IGZO (R3m), substitutional Pt on the In site, ordered model, q = +1, n_def = 1×10²⁰ cm⁻³, without phonon-carrier scattering by HSE06 (partly with r2SCAN force constants) + T-matrix and Boltzmann transport (remark: the same calculation in r2SCAN missed its lab check on dopants that give free carriers; the real, disordered material conducts heat much less well) -> average phonon-defect relaxation rate 1/τ at 0.5 THz, mass mismatch only 0.0073 ns⁻¹, average phonon-defect relaxation rate 1/τ at 1 THz, mass mismatch only 0.13 ns⁻¹, average phonon-defect relaxation rate 1/τ at 1.5 THz, mass mismatch only 0.91 ns⁻¹, average phonon-defect relaxation rate 1/τ at 2 THz, mass mismatch only 7.7 ns⁻¹, average phonon-defect relaxation rate 1/τ at 3 THz, mass mismatch only 17 ns⁻¹, average phonon-defect relaxation rate 1/τ at 4 THz, mass mismatch only 32 ns⁻¹
Si(110) covered by a monolayer of hydrogen (one atom bound to each uppermost Si), reaction Si-H* + SiH4 → Si-SiH3* + H2, 1.25 nm² slab cell, gas phase at 10 Pa by transition-state theory on rev-vdW-DF2//r2SCAN+rVV10 (remark: not checked against measurements) -> log10(k_des/s⁻¹) of the gaseous product at 250 °C 11.8